DFT results

crystal  symmetry  system  method  remark  result
tetragonal F4 Nb1  I4/mmm  -  DFT-HSE06  -  density of states N(E) averaged over approximately EF ± 0.2 eV 0.261 states/eV per atom
orthorhombic Ag4 Al1 Ga3 Zr4  Imm2  -  SevenNet-l3i5 (machine-learned potential)  -  bulk elastic modulus 108 GPa
cubic Co4 Sc1 Zn1  F4̄3m  -  PET-OMat-S (machine-learned potential)  without LO-TO splitting  highest optical phonon frequency at Γ 344 cm^-1
hexagonal Sc1 Ti5  P6̄2m  at the lattice parameters of ScZr₅  DFT-HSE06  -  lowest optical phonon frequency at Γ (imaginary shown as negative) -148.2 cm^-1
rhombohedral Al1 Pt1 Sr2  R3m  +1% uniaxial strain parallel to [112̄0]  MACE-MPA-0 (machine-learned potential)  -  lowest optical phonon frequency at Γ (imaginary shown as negative) 73.84 cm^-1
cubic Ca6 S8 Zr1  Fm3̄m  -  DFT-HSE06  without LO-TO splitting  highest optical phonon frequency at Γ 308 cm^-1
orthorhombic La1 Si2 Y1  Amm2  at the lattice parameters of CaLaSi₂  DFT (LDA)  -  density of states N(E) averaged over approximately EF ± 0.2 eV 0.699 states/eV per atom; average electron speed at the Fermi level 3.158 10⁵ m/s
RuPtGa2  P4/mmm  -  DFT-r2SCAN  -  V/N 14 Å3/atom
orthorhombic C1 N3 Nb4  Pmm2  -  DFT-r2SCAN  -  formation energy per atom -1.1 eV/atom
monoclinic Ag2 Fe2 Se1 Te3  C2  -  DFT-PBEsol  not the ground state  net magnetic moment μ 0.7 μB per atom
tetragonal Al1 Cu2 Ir1  P4mm  -  DFT-r2SCAN  -  V/N 13 Å3/atom
monoclinic Br6 Cs1 V1  C2/m  -  DFT-HSE06  -  lowest optical phonon frequency at Γ (imaginary shown as negative) 22.81 cm^-1